First-principles data

Q: What does SG4 give for a (001) thin film of calcium platinum arsenide (Ca2PtAs2) (film thickness ~10 Å, plane indexed on the ordered lattice, P replacing the outermost As atoms)?
A: The calculated bandgap is 0.00 eV.

Task: estimate the PBEsol+DMFT result for an In substitutional on Mn (InMn) in B2 PdMn (site fraction 1/16).
Answer: highest long-lived on-site d-electron moment in the paramagnetic (PM) phase 3.935 Bohr magnetons and largest unscreened (instantaneous) d-shell local moment 4.018 Bohr magnetons

Task: estimate the PBEsol result for the (10-10) facet of trigonal magnesium scandium tin oxide (MgSc2SnO6) in #164 (5.8-Å-thick slab).
Answer: electron affinity 4.13 eV

Q: What does EAM (force field) give for the (110) facet of tetragonal intermetallic Au5Cu3 in #123 (6.0-Å-thick slab)?
A: The γ_surf is 1.23 J/m^2.

Task: estimate the PBEsol result for CaZn3Ta4N4O8 in P-42m.
Answer: calculated bandgap 0.26 eV

Q: What does r2SCAN+D3(BJ) give for a neutral S vacancy (VS) (site 6 of 7) in a sheet of Mo3Nb2S7Se3 (periodic cell with 30 atoms) (remark: doubtful)?
A: The electron affinity is 6.04 eV.

Task: estimate the r2SCAN result for the (10-11) facet of rhombohedral intermetallic Co3Al4 in #166 (3.4-Å-thick slab).
Answer: DOS near EF (about ±0.2 eV) 0.515 states/eV per atom, near-EF spin polarization -40.98 % and maximum local spin moment 1.210 Bohr magnetons

Q: What does rSCAN give for Ca2Ir4ZnGa3 in P-4m2 (remark: doubtful: it includes the strain energy of another functional's geometry)?
A: The formation energy from the elements is -0.59 eV atom⁻¹.

Task: estimate the HSE06 result for the (010) surface of ThZrTiO6 in Cm (7.8 Å film).
Answer: γ_surf 0.95 J/m^2

Task: estimate the HSE06 result for Sb substituting for Cd in Mg2CdZnSe4 in P3m1 (1 in 4).
Answer: calculated max. energy gap near EF 0.318 eV, calculated ε(lowest unoccupied) − ε(highest occupied) 0.263 eV, total magnetic moment per cell 1 Bohr magnetons and maximum local spin moment 0.494 Bohr magnetons

Q: What does GFN1-xTB (tight binding) give for LiCu3Cl4 in I-42m?
A: The V/N is 20.2 Å^3/atom.

Task: estimate the r2SCAN+SOC result for tetragonal intermetallic Ba5Ca in #123.
Answer: DOS near EF (about ±0.4 eV) 1.431 states/eV per atom

Task: estimate the PBEsol+DMFT result for the (001) facet of orthorhombic potassium palladium telluride (K2Pd3Te4) in #69 (6.7-Å-thick slab).
Answer: calculated bandgap 0.80 eV

Task: estimate the r2SCAN+SOC result for a neutral Te vacancy (VTe) (site 3 of 4) in triclinic Pb7Se3Te4 in #1 (42-atom supercell, elemental reference states) (remark: doubtful: it includes the strain energy of another functional's geometry).
Answer: formation enthalpy 1.98 eV

Q: What does r2SCAN give for monoclinic Mg2SiGeO6 in #8?
A: The calculated bandgap is 1.16 eV.

Task: estimate the PBEsol result for the (100) facet of monoclinic magnesium cadmium telluride (Mg2Cd3Te5) in #5 (5.1-Å-thick slab).
Answer: ionisation energy 5.63 eV